r2SCAN+rVV10//rev-vdW-DF2 run on dissociation of adsorbed IrF6 into adsorbed IrF5 and F on CO-precovered Ir(211) (7.3 CO per nm²), cell cross-section 1.09 nm^2 (remark: the same calculation in rev-vdW-DF2 missed its lab check on clean surfaces' barriers; the layer has a lower arrangement that the search missed; the barrier may be too high, as the path starts above the reactants' lowest state; the layer rearranges into a higher form than its reference, and a lower one may exist) finished: activation barrier from the adsorbed reactant = 0.79 eV
RPBE//rev-vdW-DF2 run on cleavage of CH2CCHCCH2* into CH2CCHCCH* and H* on Al/Cu-terminated η2-CuAl(001) (setting with b shortest and a longest) finished: activation barrier from the adsorbed reactant = 1.55 eV
RPBE//rev-vdW-DF2 run on the reaction AlI3* → AlI2* + I* on Al/Co-terminated CoAl(110) precovered with 3.3 I per nm², 0.91 nm² cell finished: activation barrier from the adsorbed reactant = 0.24 eV, energy of the transition state relative to the gas-phase reactant = -0.67 eV, energy of the transition state less that on the clean surface, both relative to the gas = 1.31 eV
RPBE//rev-vdW-DF2 run on CH3OH* → CH3O* + H* on Cp-precovered Ru(0001) (1.9 Cp/nm²), cell cross-section 1.59 nm^2 (remark: the reactant is unbound in this method, so this means little) finished: activation barrier from the adsorbed reactant = 0.51 eV